Simulation summary

At the r²SCAN level, a neutral Cl vacancy (V_Cl) (4-fold site) in monoclinic RbBeCl3 [C2/m, #12] (simulation box of 30 atoms) shows a net spin moment of the cell of 1 μB and a largest spin moment on one atom of 0.191 μB. At the r2SCAN+SOC level, tetragonal Nb5VW4 [P4/mmm, #123] shows a density of states within about 0.2 eV of the Fermi level of 0.854 states/eV per atom. According to HSE06, the neutral Zn self-interstitial (Zn_i) in rhombohedral Mg2Zn3S3Te2 [R3m, #160] (simulation box of 30 atoms) has a calculated widest gap near the Fermi level of 1.283 eV and a calculated gap between filled and empty levels of 1.283 eV. According to GGA-PBEsol, triclinic Zr2Sc16As6P9S3 [P1, #1] (closely spaced dopants) has a density of states within about 0.4 eV of the Fermi level of 0.266 states/eV per atom. According to GGA-PBEsol, a (110)-oriented surface of orthorhombic AgHS [Ama2, #40] (8.6 Å thick film) has a surface energy of 0.16 J/m². According to SCAN, a neutral Ru antisite on the Al site (Ru_Al) in cubic MgNbRuAl [F-43m, #216] (simulation box of 32 atoms) (remark: doubtful) has a net spin moment of the cell of 0.000 μB and a largest spin moment on one atom of 0.000 μB. At the GGA-PBEsol level, Pb2ZrSnO6 [R3] shows a static permittivity of 73.8. At the HSE06 level, a substitutional O impurity at the N site (O_N) (site 1 of 2) in monoclinic Al6N2P3As [Cm, #8] (on 1 of 6 sublattice sites) shows a calculated gap between filled and empty levels of 0.527 eV, a net spin moment of the cell of 1 μB and a largest spin moment on one atom of 0.099 μB. At the HSE06 level, a substitutional Pb impurity at the Ti site (Pb_Ti) in D019 Ti3Al (on 1 of 18 sublattice sites) shows a calculated gap between filled and empty levels of 0.081 eV. At the optPBE-vdW level, a neutral Ge antisite on the Mo site (Ge_Mo) (next to 10 Si) in tetragonal W2Mo2GeSi7 [P4mm, #99] (simulation box of 48 atoms) shows a density of states within about 0.4 eV of the Fermi level of 0.213 states/eV per atom. At the SevenNet-0 (machine-learned potential) level, a (101)-oriented surface of tetragonal Hf4SnGe [P4/mcc, #124] (8.4 Å thick film) shows a surface energy of 1.47 J/m². According to HSE06, a (110)-oriented surface of monoclinic Sc3Te4 [C2/m, #12] (7.8 Å thick film) has a work function of 4.03 eV. According to r²SCAN, tetragonal LaRuFeP2 [I-4m2, #119] has a lattice constant a of 3.913 Å and a lattice constant c of 11.03 Å. According to WC, TaZn3 [P63/mmc] has a density of states within about 0.4 eV of the Fermi level of 0.351 states/eV per atom. According to GGA-PBEsol, hexagonal Pt3Al2 [P6_3/mmc, #194] has a bulk modulus of 179 GPa. At the HISS level, La2Ni3Zn5 [P-4m2] shows a density of states within about 0.4 eV of the Fermi level of 0.410 states/eV per atom. At the SG4 level, monoclinic Cu3SbTe3Se [Cm, #8] shows a calculated band gap of 0.00 eV. At the N12 level, orthorhombic ZrTiAs2Te2 [Imm2, #44] shows a calculated band gap of 0.00 eV. At the MN15-L level, a substitutional S impurity at the N site (S_N) (site 6 of 8) in trigonal ZrTa4Nb3N8 [P3m1, #156] (S doping level: 12.5%) shows a density of states within about 0.4 eV of the Fermi level of 0.329 states/eV per atom. At the r²SCAN level, monoclinic BeZnGe2As4 [C2, #5] shows a volume of 21.2 Å³ per atom. At the PET-MAD-S 1.6 (machine-learned potential) level, monoclinic HgZnSe2 [Cm, #8] shows a lowest optical phonon at the zone centre (negative if imaginary) of 20.55 cm⁻¹. At the r2SCAN+SOC level, a substitutional Ga impurity at the Zn site (Ga_Zn) in tetragonal Sr5Mg4Zn [P4/mmm, #123] (on 1 of 4 sublattice sites) (remark: doubtful: it includes the strain energy of another functional's geometry) shows a substitution energy of -0.59 eV. At the PET-OMat-S (machine-learned potential) level, trigonal Mg4BC [P3m1, #156] shows an elastic Debye temperature of 578.1 K. At the r2SCAN+rVV10 level, orthorhombic CrRu3 [Imm2, #44] shows a density of states within about 0.4 eV of the Fermi level of 0.929 states/eV per atom.